According to DFT-r2SCAN, In5 La3 Rh1 (P-62m) has a per-atom electron population of the occupied In(5s) states of 1.1, a centroid of the occupied In 5s PDOS (EF = 0) of -5.66 eV, a per-atom electron population of the occupied In(5p) states of 2.1 and a centroid of the occupied In 5p PDOS (EF = 0) of -2.17 eV.

According to DFT-r2SCAN, Ge2 Pd6 S1 (P-62m) has a per-atom electron population of the occupied Pd(4d) states of 9.3, a centroid of the occupied Pd 4d PDOS (EF = 0) of -3.37 eV, a per-atom electron population of the occupied Ge(4s) states of 1.4, a centroid of the occupied Ge 4s PDOS (EF = 0) of -9.59 eV, a per-atom electron population of the occupied Ge(4p) states of 2.6 and a centroid of the occupied Ge 4p PDOS (EF = 0) of -4.52 eV.

According to r2SCAN+U, Ca2 Fe7 O11 (C2/m) has a per-atom electron population of the occupied Fe(3d) states of 5.9, a centroid of the occupied Fe 3d PDOS (E_VBM = 0) of -5.75 eV, a per-atom electron population of the occupied O(2p) states of 5.2 and a centroid of the occupied O 2p PDOS (E_VBM = 0) of -4.44 eV.

According to r2SCAN+rVV10, C14H8AgN3O3 (P-1) has a per-atom electron population of the occupied Ag(4d) states of 9.8, a centroid of the occupied Ag 4d PDOS (E_VBM = 0) of -1.77 eV, a per-atom electron population of the occupied C(2p) states of 2.7, a centroid of the occupied C 2p PDOS (E_VBM = 0) of -5.27 eV, a per-atom electron population of the occupied O(2p) states of 4.5 and a centroid of the occupied O 2p PDOS (E_VBM = 0) of -3.58 eV.

According to DFT-r2SCAN, Zr4AlSnC2 (P-6m2) has a per-atom electron population of the occupied Zr(4d) states of 2.9, a centroid of the occupied Zr 4d PDOS (EF = 0) of -2.56 eV, a per-atom electron population of the occupied Al(3p) states of 2.2, a centroid of the occupied Al 3p PDOS (EF = 0) of -1.94 eV, a per-atom electron population of the occupied Sn(5s) states of 1.4 and a centroid of the occupied Sn 5s PDOS (EF = 0) of -7.63 eV.

At the DFT-r2SCAN level, Al1 P2 Pd8 (C2/m) shows a per-atom electron population of the occupied Pd(4d) states of 9.2, a centroid of the occupied Pd 4d PDOS (EF = 0) of -3.29 eV, a per-atom electron population of the occupied Al(3p) states of 2.1, a centroid of the occupied Al 3p PDOS (EF = 0) of -3.66 eV, a per-atom electron population of the occupied P(3p) states of 3.4 and a centroid of the occupied P 3p PDOS (EF = 0) of -5.56 eV.

At the r2SCAN+rVV10 level, C13H10N4O (P-1) shows a per-atom electron population of the occupied N(2p) states of 3.5 and a centroid of the occupied N 2p PDOS (E_VBM = 0) of -4.14 eV.

According to DFT-r2SCAN, ScHfPd2 (Fm-3m) has a per-atom electron population of the occupied Sc(3d) states of 1.7, a centroid of the occupied Sc 3d PDOS (EF = 0) of -2.57 eV, a per-atom electron population of the occupied Hf(5d) states of 2.9, a centroid of the occupied Hf 5d PDOS (EF = 0) of -2.71 eV, a per-atom electron population of the occupied Pd(4d) states of 9.2 and a centroid of the occupied Pd 4d PDOS (EF = 0) of -3.94 eV.

At the DFT-r2SCAN level, K2 O2 Sn1 (P212121) shows a per-atom electron population of the occupied K(3p) states of 5.9, a centroid of the occupied K 3p PDOS (E_VBM = 0) of -13.47 eV, a per-atom electron population of the occupied Sn(5s) states of 1.3, a centroid of the occupied Sn 5s PDOS (E_VBM = 0) of -4.89 eV, a per-atom electron population of the occupied Sn(5p) states of 1.5 and a centroid of the occupied Sn 5p PDOS (E_VBM = 0) of -2.36 eV.

According to DFT-r2SCAN, Rh2 Sn1 Y1 (P4/mmm) has a per-atom electron population of the occupied Y(4d) states of 2.1, a centroid of the occupied Y 4d PDOS (EF = 0) of -3.41 eV, a per-atom electron population of the occupied Rh(4d) states of 8.4, a centroid of the occupied Rh 4d PDOS (EF = 0) of -2.83 eV, a per-atom electron population of the occupied Sn(5s) states of 1.3 and a centroid of the occupied Sn 5s PDOS (EF = 0) of -8.51 eV.

According to DFT-r2SCAN, Ca2 Ga1 S5 Sc1 (Cmc21) has a per-atom electron population of the occupied Sc(3d) states of 1.6, a per-atom electron population of the occupied Ga(4s) states of 0.9, a centroid of the occupied Ga 4s PDOS (E_VBM = 0) of -7.77 eV, a per-atom electron population of the occupied Ga(4p) states of 1.8, a per-atom electron population of the occupied S(3p) states of 5.0 and a centroid of the occupied S 3p PDOS (E_VBM = 0) of -1.98 eV.

According to DFT-r2SCAN, Cs2 O16 Se3 U2 (P-421m) has a per-atom electron population of the occupied Cs(5p) states of 6.0, a centroid of the occupied Cs 5p PDOS (E_VBM = 0) of -5.43 eV, a per-atom electron population of the occupied U(6d) states of 1.7, a centroid of the occupied U 6d PDOS (E_VBM = 0) of -3.21 eV, a per-atom electron population of the occupied U(5f) states of 2.6 and a centroid of the occupied U 5f PDOS (E_VBM = 0) of -1.47 eV.

According to DFT-r2SCAN, Ge8 Pt1 Y4 (Pmm2) has a per-atom electron population of the occupied Ge(4p) states of 2.8 and a centroid of the occupied Ge 4p PDOS (EF = 0) of -2.87 eV.

At the r2SCAN+rVV10 level, As1 I6 Mg1 Tl1 (P312) shows a per-atom electron population of the occupied Tl(6s) states of 2.0, a centroid of the occupied Tl 6s PDOS (E_VBM = 0) of -3.94 eV, a per-atom electron population of the occupied Tl(6p) states of 1.0, a per-atom electron population of the occupied As(4s) states of 2.0, a centroid of the occupied As 4s PDOS (E_VBM = 0) of -10.10 eV and a per-atom electron population of the occupied As(4p) states of 2.7.

According to DFT-r2SCAN, Hf1 La1 Ni2 Si2 (P-3m1) has a per-atom electron population of the occupied La(5d) states of 2.2, a centroid of the occupied La 5d PDOS (EF = 0) of -2.28 eV, a per-atom electron population of the occupied La(4f) states of 0.2, a centroid of the occupied La 4f PDOS (EF = 0) of -1.71 eV, a per-atom electron population of the occupied Hf(5d) states of 3.2 and a centroid of the occupied Hf 5d PDOS (EF = 0) of -3.34 eV.

According to r2SCAN+U, cobalt arsenate (I-4) has a per-atom electron population of the occupied O(2p) states of 5.1 and a centroid of the occupied O 2p PDOS (E_VBM = 0) of -3.63 eV.

At the r2SCAN+U+rVV10 level, Br1 H1 Mn1 O1 (C2/m) shows a per-atom electron population of the occupied Br(4p) states of 5.6 and a centroid of the occupied Br 4p PDOS (E_VBM = 0) of -2.35 eV.

According to DFT-r2SCAN, Cu1 Rh3 Sr2 (R-3m) has a per-atom electron population of the occupied Rh(4d) states of 8.6, a centroid of the occupied Rh 4d PDOS (EF = 0) of -2.07 eV, a per-atom electron population of the occupied Cu(3d) states of 9.8 and a centroid of the occupied Cu 3d PDOS (EF = 0) of -2.86 eV.

According to DFT-r2SCAN, Au1 Co2 Zr5 (I4/mcm) has a per-atom electron population of the occupied Zr(4d) states of 3.1, a centroid of the occupied Zr 4d PDOS (EF = 0) of -1.93 eV, a per-atom electron population of the occupied Co(3d) states of 7.8, a centroid of the occupied Co 3d PDOS (EF = 0) of -2.13 eV, a per-atom electron population of the occupied Au(5d) states of 9.5 and a centroid of the occupied Au 5d PDOS (EF = 0) of -5.55 eV.

According to r2SCAN+rVV10, Ba2 Cd1 F2 Te2 (P-4m2) has a per-atom electron population of the occupied Ba(5p) states of 6.0, a centroid of the occupied Ba 5p PDOS (E_VBM = 0) of -12.52 eV, a per-atom electron population of the occupied Cd(4d) states of 10, a centroid of the occupied Cd 4d PDOS (E_VBM = 0) of -8.21 eV, a per-atom electron population of the occupied Te(5s) states of 1.9 and a centroid of the occupied Te 5s PDOS (E_VBM = 0) of -10.10 eV.

At the DFT-r2SCAN level, CrAu14In (Amm2) shows a per-atom electron population of the occupied Cr(3d) states of 5.0, a centroid of the occupied Cr 3d PDOS (EF = 0) of -1.72 eV, a per-atom electron population of the occupied Au(5d) states of 9.7, a centroid of the occupied Au 5d PDOS (EF = 0) of -4.42 eV, a per-atom electron population of the occupied In(5s) states of 1.3 and a centroid of the occupied In 5s PDOS (EF = 0) of -6.33 eV.

At the DFT-r2SCAN level, manganese(II) phosphide (Pnma) shows a per-atom electron population of the occupied Mn(3d) states of 5.7, a centroid of the occupied Mn 3d PDOS (EF = 0) of -3.19 eV, a per-atom electron population of the occupied P(3p) states of 4.1 and a centroid of the occupied P 3p PDOS (EF = 0) of -4.44 eV.

At the DFT-r2SCAN level, Mn1 Na3 Se6 Ti2 (P-1) shows a per-atom electron population of the occupied Mn(3d) states of 5.3, a centroid of the occupied Mn 3d PDOS (E_VBM = 0) of -3.26 eV, a per-atom electron population of the occupied Ti(3d) states of 2.6, a centroid of the occupied Ti 3d PDOS (E_VBM = 0) of -2.68 eV, a per-atom electron population of the occupied Se(4p) states of 4.9 and a centroid of the occupied Se 4p PDOS (E_VBM = 0) of -3.05 eV.

According to DFT-r2SCAN, MgFeRh2 (P4/mmm) has a per-atom electron population of the occupied Fe(3d) states of 6.4, a centroid of the occupied Fe 3d PDOS (EF = 0) of -3.56 eV, a per-atom electron population of the occupied Rh(4d) states of 8.6 and a centroid of the occupied Rh 4d PDOS (EF = 0) of -2.26 eV.

According to r2SCAN+U, copper cobaltite (I41/amd) has a per-atom electron population of the occupied Cu(3d) states of 9.2, a centroid of the occupied Cu 3d PDOS (E_VBM = 0) of -3.49 eV, a per-atom electron population of the occupied Co(3d) states of 7.2, a centroid of the occupied Co 3d PDOS (E_VBM = 0) of -2.09 eV, a per-atom electron population of the occupied O(2p) states of 5.0 and a centroid of the occupied O 2p PDOS (E_VBM = 0) of -3.68 eV.

At the DFT-r2SCAN level, Ce4 Co2 Sn5 (C2/m) shows a per-atom electron population of the occupied Sn(5s) states of 1.4, a centroid of the occupied Sn 5s PDOS (EF = 0) of -7.43 eV, a per-atom electron population of the occupied Sn(5p) states of 2.8 and a centroid of the occupied Sn 5p PDOS (EF = 0) of -2.35 eV.

According to DFT-r2SCAN, SrCa2YPt (P4/mmm) has a per-atom electron population of the occupied Y(4d) states of 2.1, a centroid of the occupied Y 4d PDOS (EF = 0) of -1.57 eV, a per-atom electron population of the occupied Pt(5d) states of 9.3 and a centroid of the occupied Pt 5d PDOS (EF = 0) of -3.58 eV.

According to r2SCAN+U, YCr2MoO6 (R3) has a per-atom electron population of the occupied O(2p) states of 5.0 and a centroid of the occupied O 2p PDOS (E_VBM = 0) of -3.79 eV.

According to DFT-r2SCAN, Fe2CoZnN (P4/mmm) has a per-atom electron population of the occupied N(2p) states of 4.3 and a centroid of the occupied N 2p PDOS (EF = 0) of -6.90 eV.

According to DFT-r2SCAN, lead zirconate (R-3c) has a per-atom electron population of the occupied Pb(6s) states of 1.9, a centroid of the occupied Pb 6s PDOS (E_VBM = 0) of -5.80 eV, a per-atom electron population of the occupied Pb(6p) states of 0.9, a centroid of the occupied Pb 6p PDOS (E_VBM = 0) of -3.19 eV, a per-atom electron population of the occupied Zr(4d) states of 1.8 and a centroid of the occupied Zr 4d PDOS (E_VBM = 0) of -3.41 eV.

At the DFT-r2SCAN level, Cr1 Si3 V12 (Pmmm) shows a per-atom electron population of the occupied V(3d) states of 4.0, a centroid of the occupied V 3d PDOS (EF = 0) of -1.58 eV, a per-atom electron population of the occupied Cr(3d) states of 5.2, a centroid of the occupied Cr 3d PDOS (EF = 0) of -1.77 eV, a per-atom electron population of the occupied Si(3p) states of 3.2 and a centroid of the occupied Si 3p PDOS (EF = 0) of -3.60 eV.

According to r2SCAN+rVV10, CsK3U2Te6 (C2/m) has a per-atom electron population of the occupied Cs(5p) states of 6.0, a centroid of the occupied Cs 5p PDOS (EF = 0) of -8.67 eV, a per-atom electron population of the occupied K(3p) states of 6.0, a centroid of the occupied K 3p PDOS (EF = 0) of -14.25 eV, a per-atom electron population of the occupied U(6d) states of 2.4 and a per-atom electron population of the occupied U(5f) states of 2.9.